r2SCAN+U predicts that BaGdNiFeO5 (P4mm) has an E$_{f}$ of -2.50 eV atom⁻¹. r2SCAN+U gives monoclinic Na$_{2}$CeVO$_{4}$ (P2/m) a hole mass 14° off [10$\bar{1}$] of 8.5 m_0, a hole mass along the b-axis of 14 m_0 and a hole mass 11° off [101] of 19 m_0.